First-principles data

TiPdAu in I4mm, -1.5% (110) biaxial strain, out-of-plane dimension fixed | HSEsol | density of states N(E) averaged over approximately EF ± 0.2 eV 0.321 states/eV per atom | average electron speed at the Fermi level 5.395 10⁵ m/s | E(ε) − E(0) 11.02 meV per atom | avg. in-plane stress (+ = tension) -7.986 GPa
MgScPtRh in F-43m | M06-SX | density of states N(E) averaged over approximately EF ± 0.2 eV 0.188 states/eV per atom | average electron speed at the Fermi level 6.733 10⁵ m/s
HfCuGe in P4/nmm | DFT-LDA | density of states N(E) averaged over approximately EF ± 0.2 eV 0.343 states/eV per atom
Ta2NiAu in P4mm | r2SCAN-L | density of states N(E) averaged over approximately EF ± 0.2 eV 0.652 states/eV per atom | average electron speed at the Fermi level 2.856 10⁵ m/s
Zr2SSeTe2 in P3m1, -0.8% uniaxial strain along [11-20] | r2SCAN+D3(BJ) | density of states N(E) averaged over approximately EF ± 0.2 eV 0.380 states/eV per atom | E(ε) − E(0) 0.442 meV per atom | uniaxial stress (+ tensile, − compressive) -0.605 GPa
vanadium monoselenide in P6_3/mmc, -2.4% (0001) biaxial strain | DFT (PBEsol) (remark: not the ground state) | density of states N(E) averaged over approximately EF ± 0.2 eV 1.200 states/eV per atom | average electron speed at the Fermi level 2.229 10⁵ m/s | spin polarization around the Fermi energy 41.90 % | largest atomic spin magnetic moment 1.660 μ_B | E(ε) − E(0) 4.480 meV per atom | avg. in-plane stress (+ = tension) -1.567 GPa
Ta2WMoN4 in Amm2 | HSE06 hybrid DFT | density of states N(E) averaged over approximately EF ± 0.2 eV 0.323 states/eV per atom
Zr3PdZn2 in P4/mmm | HISS | density of states N(E) averaged over approximately EF ± 0.2 eV 0.701 states/eV per atom
NiCuIn in F-43m, keeping the NiAuIn lattice | optB88-vdW | density of states N(E) averaged over approximately EF ± 0.2 eV 0.548 states/eV per atom | average electron speed at the Fermi level 6.672 10⁵ m/s | largest atomic spin magnetic moment 0.000 μ_B
Ni6SiAs in P4/mmm | WC (remark: doubtful: the average over energy may be far from the value at the Fermi level itself, and can even change the other way) | density of states N(E) averaged over approximately EF ± 0.2 eV 0.608 states/eV per atom
NbRu2Al in Fm-3m, uniaxial strain ∥ [001]: +0.8% | DFT-LDA | density of states N(E) averaged over approximately EF ± 0.2 eV 0.088 states/eV per atom | E(ε) − E(0) 0.969 meV per atom | uniaxial stress (+ tensile, − compressive) 2.683 GPa
GaGe5 in P-6m2 | BLYP | density of states N(E) averaged over approximately EF ± 0.2 eV 0.459 states/eV per atom
VWPt2 in Cmmm | optB86b-vdW | density of states N(E) averaged over approximately EF ± 0.2 eV 0.868 states/eV per atom | average electron speed at the Fermi level 3.630 10⁵ m/s
triiron silicide in Fm-3m, uniaxial strain ∥ [001]: -2.4% | LDA+SOC | density of states N(E) averaged over approximately EF ± 0.2 eV 1.004 states/eV per atom | largest atomic spin magnetic moment 2.419 μ_B | maximum magnitude of the site-projected orbital moment 0.051 μ_B; vs experiment: unstrained Fe3Si (D0_3 (AlFe3 type), Fm-3m): ordered moment = 2.2 μB (for Fe, 0 K, C site)
MgRuPdIn in F-43m | TASK | density of states N(E) averaged over approximately EF ± 0.2 eV 0.376 states/eV per atom | average electron speed at the Fermi level 6.305 10⁵ m/s
LaHf2Al4 in I4/mmm, keeping the LaNb2Al4 lattice | TPSS | density of states N(E) averaged over approximately EF ± 0.2 eV 0.906 states/eV per atom